Calculated properties

| Compound | Case | Method | Remark | Lowest-energy charge state throughout the 4H-SiC gap [e] |
|---|---|---|---|---|
| N on C's site with added H near the interface of SiO2 on 4H-SiC(11-20) | site 2.4 Å into 4H-SiC from slab interface 1 | TASK | one site in one model; shallow levels aren't counted; the passivant doesn't stay bonded at the defect | 0.00 |